DFT results

Task: estimate the r2SCAN+rVV10 result for the polar Pca2₁ phase of HfO2 with 6.25 cat.% In and compensating vacancies on 1.56% of O sites (epitaxially strained to the (111) plane of the polar phase at -2% biaxial strain, in its own lowest-energy orientation, single Hf30In2O63 SQS).
Answer: average Bader charge of In 2.01 e, average Bader charge of Hf 2.72 e and average Bader charge of O -1.36 e